First-principles data

* GaAl2As3 in Immm, Si substituting for Al, 10% Si: DFT-PBEsol density of states within about 0.4 eV of the Fermi level 0.426 states/eV per atom
* zinc blende SeZn, (110) face, 8.1 Å thick layer: DFT-HSE06 calculated smallest direct gap 2.897 eV [lab value: bulk SeZn (zincblende, F-43m): band gap 2.7 eV (298 K)]
* NTiZr in Cmmm, #65, O-on-N substitution (O_N) (next to 2 Ti and 4 Zr), doped with 25% oxygen: PW91 density of states within about 0.4 eV of the Fermi level 0.565 states/eV per atom
* PtSSe, neutral antisite S on the Se sublattice (S_Se) in a sheet, 36-atom cell, μ_i = μ_i(pure element): DFT-PBEsol formation energy -0.1 eV
* C₂NbZr in R-3m, #166: DFT-r2SCAN volume 12 Å³ per atom
* zinc-blende InSb in F-43m, (110) surface, 11.5 Å film: DFT-PBEsol ionization potential 4.5 eV [lab value: ionisation energy 4.77 eV (single crystal, (110) face, photoelectric threshold)]
* periclase (MgO), (110) face, 4.5 Å thick layer: DFT-PBEsol (remark: doubtful: it includes the strain energy of another functional's geometry) surface energy 2.4 J/m² [lab value: MgO (Fm-3m): mean surface energy 1.2 J/m² (approximate)]
* AlAsInSb in P3m1, #156, (11-20) face, 8.6 Å thick layer: DFT-PBEsol ionization potential 5.1 eV
* GeO₄Zn₃ in R3m, #160, neutral Zn monovacancy (V_Zn) (site 3 of 3), 32-atom supercell: rev-vdW-DF2 mean outward shift of the defect site's first shell of neighbours 0.177 Å
* B₂PSb in P3m1, #156, (11-20) face, 5.2 Å thick layer: SevenNet-0 (machine-learned potential) surface energy 0.6 J/m²
* B3P2N in Cmc21: GW (G₀W₀@PBE) calculated band gap 2.5 eV
* CsI₆RbSn in F-43m, #216: DFT (LDA) volume 40 Å³ per atom
* Bi₂InSbTe₆ in Pm, #6: MACE-MPA-0+D3(BJ) (machine-learned potential) volume 32 Å³ per atom
* WMo6 in C2/m, (100) surface, 9.0 Å film: WC work function 4.1 eV
* HfSTe in P3m1, #156: DFT-PBE density of states within about 0.2 eV of the Fermi level 0.174 states/eV per atom, mean Fermi velocity 3.682 10⁵ m/s
* Ga₂PSb in P3m1, #156, (11-20) face, 8.3 Å thick layer: DFT-PBEsol ionization potential 4.9 eV